Task: estimate the DFT (r2SCAN) result for Nb.
Answer: λ 1.580 and mean free path of electrons at room temperature 2.385 nm
As measured, it has an electron–phonon coupling constant of 0.96 (by McMillan's formula, from Tc with mu* = 0.13).

Q: What does DFT (r2SCAN) give for L12 Ni$_{3}$Ge (space group Pm$\bar{3}$m) (at 12 GPa) (remark: doubtful)?
A: The λ is 0.109 and the mean free path of electrons at room temperature is 10.92 nm.

Q: What does DFT (r2SCAN) give for B2 MgAu (space group Pm-3m)?
A: The λ is 0.395 and the mean free path of electrons at room temperature is 15.92 nm.

Task: estimate the DFT-PBEsol result for Zr (space group Fm-3m).
Answer: λ 1.284 and mean free path of electrons at room temperature 1.962 nm
Experimentally, Zr (P63/mmc) has an electron–phonon coupling constant of 0.41 (empirical value).